First-principles data

Crystal; Space group; Case; experimental value; Method; ΔE_f [eV per atom]
TaVC; P3m1, No. 156; -; -; r2SCAN meta-GGA; -0.58
ErRuGa₃; Pm3̄m, No. 221; -; -; r2SCAN meta-GGA; -0.64
Zr₃Pd₄Sb₄; P4̄3m, No. 215; -; -; r2SCAN meta-GGA; -0.81
WC-type molybdenum monocarbide; -; -; formation enthalpy = -8.4 kJ/mol (simple hexagonal, 298 K); r2SCAN meta-GGA; -0.16
rocksalt strontium monotelluride; Fm3̄m, No. 225; -; -; r2SCAN meta-GGA; -2.04
Li2TiWO6; R3; no spin; -; r2SCAN+U; -2.64
FeCu3Al6; P3m1; -; -; r2SCAN meta-GGA; -0.23
eta-Hf₃N₂; R3̄m, No. 166; -; -; r2SCAN meta-GGA; -1.61
GaAl₃Sb₄; P4̄3m, No. 215; -; -; r2SCAN+rVV10; -0.23
YCuPb; P6₃mc, No. 186; -; -; r2SCAN meta-GGA; -0.51
Ca3NbO6; R-3; -; -; r2SCAN meta-GGA; -2.98
Ba₂MnTe₃; Pnma, No. 62; -; -; r2SCANh; -1.71
Hf2Pt3Cu; P4mm; -; -; r2SCAN meta-GGA; -1.02
Zr₃Zn₁₁; Immm, No. 71; -; -; r2SCAN meta-GGA; -0.28
BaCd; Pm3̄m, No. 221; -; -; r2SCAN meta-GGA; -0.35
Au₂GeSeS₂; Cmc2₁, No. 36; -; -; r2SCAN+rVV10; -0.16
MgHf₂C; P6₃/mmc, No. 194; -; -; r2SCAN meta-GGA; -0.55
PdAl₂; Fm3̄m, No. 225; -; -; MS2; -0.58
MgCo; Fd3̄m, No. 227; -; -; r2SCAN meta-GGA; 0.04
Dy₃CrS₆; Pnnm, No. 58; -; -; HSE06 hybrid DFT; -2.00
Ba₃AlP₃; Cmce, No. 64; -; -; r2SCAN meta-GGA; -1.24
ErPbH; P6̄m2, No. 187; -; -; r2SCAN+rVV10; -0.67
Ti₃SiC; Cmcm, No. 63; -; -; r2SCAN meta-GGA; -0.87
Ni₂V₈O₁₅; C2/c, No. 15; -; -; r2SCAN meta-GGA; -2.43
AgCrS2; R3m; -; -; r2SCAN meta-GGA; -0.73
vanadium dihydride (VH₂); I4/mmm, No. 139; -; -; r2SCAN meta-GGA; -0.28
Cu₂Te₃; C2/m, No. 12; -; -; vdW-DF-cx; 0.00
anatase TiO2; I41/amd; -; formation enthalpy = -939.7 kJ/mol (anatase, 298 K); r2SCAN meta-GGA; -3.34
V₃AsTe₃; P6₃/m, No. 176; non-spin-polarized; -; r2SCAN+rVV10; -0.44
Y3AlN; Pm-3m; -; -; r2SCAN meta-GGA; -1.06
Ga₂Ti₇O₆; C2/m, No. 12; -; -; r2SCAN meta-GGA; -2.35
diamond-cubic germanium; Fd3̄m, No. 227; -; -; r2SCAN meta-GGA; 0.00